Simulation summary

Calculations on a (001) slab of Lu<sub>2</sub>Te<sub>3</sub> (lutetium sesquitelluride) in Fddd (6.3-Å-thick slab) with DFT (r2SCAN) yield an electron affinity (EA) of 3.6 eV.
Calculations on the (010) Rb<sub>2</sub>CuVS<sub>4</sub> surface in Fddd (16.6-Å-thick slab) with DFT-PBEsol yield an electron affinity (EA) of 3.8 eV.
With EV93, we obtain for the (100) HgZn<sub>2</sub>S<sub>3</sub> surface in Imm2 (3.9-Å-thick slab) an electron affinity (EA) of 3.3 eV.
With DFT (r2SCAN), we obtain for Zn substituting for Hg in a sheet of CdHgTe2 (1 in 8) an electron affinity (EA) of 3.8 eV.
With TASK, we obtain for a sheet of Sn2TeSe6 in C2/m (2 layers) an electron affinity (EA) of 4.8 eV.
With DFT (r2SCAN), we obtain for the (100) surface of Pb3O4 in Pbam (10.2 Å film) an electron affinity (EA) of 4.6 eV.
Calculations on a neutral missing S atom (site 4 of 5) in a sheet of Mo<sub>3</sub>S<sub>5</sub>Te (27-atom simulation cell) with hybrid DFT (HSE06) (remark: doubtful) yield an electron affinity (EA) of 4.0 eV.
With DFT (LDA), we obtain for the (100) ordered Cd<sub>0.2</sub>Hg<sub>0.8</sub>S<sub>0.4</sub>Se<sub>0.6</sub> surface in Imm2 (6.4-Å-thick slab) an electron affinity (EA) of 4.7 eV.
Calculations on a (100) slab of BaAl<sub>2</sub>S<sub>4</sub> (barium aluminum sulfide) in I422 (7.7-Å-thick slab) with DFT-PBEsol yield an electron affinity (EA) of 2.8 eV.
With hybrid DFT (HSE06), we obtain for a 2D form of CdI<sub>2</sub> (cadmium(II) iodide) an electron affinity (EA) of 3.6 eV.
Calculations on the (100) Cs<sub>2</sub>Sb surface in Pnma (16.0-Å-thick slab) with HISS yield an electron affinity (EA) of 1.0 eV.
With rVV10, we obtain for a 2D form of SiSe (silicon monoselenide) in Cmc2<sub>1</sub> (1-layer) an electron affinity (EA) of 4.2 eV.
Calculations on the (010) surface of CsMgInAs2 in C2/m (8.8 Å film) with hybrid DFT (HSE06) yield an electron affinity (EA) of 2.8 eV.
Calculations on the (100) Cd<sub>2</sub>HgTe<sub>3</sub> surface in Pmn2<sub>1</sub> (6.9-Å-thick slab) with GAM yield an electron affinity (EA) of 3.9 eV.
With hybrid DFT (HSE06), we obtain for P substituting for Se in a sheet of HfPtS3Se (16.7% P) (remark: doubtful) an electron affinity (EA) of 5.3 eV.
With HISS, we obtain for the (100) Cs<sub>2</sub>GeCl<sub>5</sub>Br surface in I4mm (7.3-Å-thick slab) an electron affinity (EA) of 4.0 eV.